Simulation summary

MnCu2Zn6(001) surface [C2/m], 11.3-Å-thick slab
functional: DFT-PBEsol
remark: not the ground state
surface energy: 1.32 J/m2

ScRh2Si2(100) surface [I4/mmm], 3.9-Å-thick slab
functional: DFT (r2SCAN)
computed band gap: 0.00 eV

HfFePd6 [P63/mmc], Co substituting for Pd (site 2 of 2), 1 in 24
functional: DFT (r2SCAN)
density of states within about 0.4 eV of the Fermi level: 0.458 states/eV per atom
spin polarisation near the Fermi level: -31.74 %
net spin moment of the cell: 18.77 μB
largest spin moment on one atom: 3.666 μB

In7P2As3Sb2 [Cm], In-site Si (SiIn) (site 1 of 7), substitution level 1/21
functional: DFT (LDA)
computed gap between filled and empty levels: 0.000 eV

CaBiO3 [C2/c], neutral O vacancy (VO) (site 2 of 3), 40-atom supercell, referenced to the pure elements
functional: DFT-PBEsol
formation energy: 1.68 eV

YWO4(010) surface [C2/c], 16.4-Å-thick slab
functional: DFT (r2SCAN)
mean distance to the nearest neighbour: 1.947 Å
distance between the film's outermost nuclei: 15.73 Å
shortest distance between two atoms: 1.799 Å

Sc5SiS5 [C2/m]
functional: DFT (r2SCAN)
lattice constant a: 11.76 Å
lattice constant b: 5.248 Å
lattice constant c: 7.425 Å
density: 3.154 g/cm³
mean distance to the nearest neighbour: 2.594 Å
β of the conventional cell: 108.4 °

ZnHfN2(11-20) surface [R-3m], 6.6-Å-thick slab
functional: DFT (r2SCAN)
surface energy: 1.29 J/m2